Simulation summary

The (100) surface of PaB12 in Fm-3m was studied in r²SCAN+rVV10, where its E$_{surf}$ equals 3.35 J m-2.
Experiment gives Mg2GeO4 (spinel, Fd-3m) an optical gap of 5.1 eV (film, spectroscopic ellipsometry). Within HSE, spinel Mg$_{2}$GeO$_{4}$ is found to have a calculated band gap of 5.24 eV.